compound, space group, case, functional, result
C, "Fd-3m, cubic", under biaxial strain of -1.2% in the (110) plane, DFT (PBEsol), strain-induced change in total energy 6.962 meV per atom; half-trace of the in-plane stress tensor (compression negative) -15.77 GPa
CsAuZnSe2, Cmme, +2.25% shear strain between [001] and [100], AM05, strain-induced change in total energy 0.596 meV per atom; shear stress τ 0.293 GPa
In₄Al₃P₆Sb, "Cm, monoclinic", "+4.5% shear, axes [001] and [010]", DFT (PBEsol), strain-induced change in total energy 6.526 meV per atom; shear stress τ 1.919 GPa
ZrSSe, "P3m1, trigonal", "+3% biaxial strain parallel to (0001), zero out-of-plane strain", DFT-LDA, strain-induced change in total energy 17.16 meV per atom; half-trace of the in-plane stress tensor (compression negative) 4.190 GPa
GaAlN2, Cm, +0.75% uniaxial strain along [100], DFT (r2SCAN), strain-induced change in total energy 0.586 meV per atom; tension-positive uniaxial stress 2.300 GPa
Hf₂ZrTiO₈, "Cmm2, orthorhombic", under biaxial strain of +2.4% in the (001) plane, DFT (r2SCAN), strain-induced change in total energy 15.61 meV per atom; half-trace of the in-plane stress tensor (compression negative) 8.310 GPa
InAl3P3As, Pmm2, +0.75% biaxial strain in the (001) plane, TM, strain-induced change in total energy 0.816 meV per atom; half-trace of the in-plane stress tensor (compression negative) 0.818 GPa
TiSe₂, "Pbcn, orthorhombic", "-2.4% biaxial strain parallel to (001), zero out-of-plane strain", PET-OMAD-S (machine-learned potential), strain-induced change in total energy 11.76 meV per atom; half-trace of the in-plane stress tensor (compression negative) -3.983 GPa
MgZn₅Te₆, "P3m1, trigonal", under biaxial strain of -1.6% in the (10-10) plane, PET-OMat-S (machine-learned potential), strain-induced change in total energy 3.608 meV per atom; half-trace of the in-plane stress tensor (compression negative) -1.221 GPa
LuMgNO, P4/mmm, +2% biaxial strain in the (110) plane, rev-vdW-DF2, strain-induced change in total energy 10.65 meV per atom; half-trace of the in-plane stress tensor (compression negative) 6.724 GPa
B2 CoAl, -, "+4.5% shear, axes [001] and [110]", PET-OMat-S (machine-learned potential), strain-induced change in total energy 10.25 meV per atom; shear stress τ 6.305 GPa
wurtzite AlSb, "P6₃mc, hexagonal", "+1.5% biaxial strain parallel to (0001), zero out-of-plane strain", PET-OMAD-S (machine-learned potential), strain-induced change in total energy 5.227 meV per atom; half-trace of the in-plane stress tensor (compression negative) 1.876 GPa
9R perovskite BaSiO₃, -, "ε = -4.5% along [1-100], all other strain components zero", rigid-ion Morse (force field), strain-induced change in total energy 19.93 meV per atom; tension-positive uniaxial stress -12.18 GPa
ScNiAs, "F-43m, cubic", under biaxial strain of -0.5% in the (001) plane, PET-OMat-S (machine-learned potential), strain-induced change in total energy 0.596 meV per atom; half-trace of the in-plane stress tensor (compression negative) -1.163 GPa
tetragonal SiS2, I-42d, +0.8% biaxial strain in the (001) plane, DFT (r2SCAN), strain-induced change in total energy 0.177 meV per atom; half-trace of the in-plane stress tensor (compression negative) 0.208 GPa
CsAlSeS, "Ama2, orthorhombic", uniaxially strained by -0.5% along [001], DFT (PBEsol), strain-induced change in total energy 0.030 meV per atom; tension-positive uniaxial stress -0.055 GPa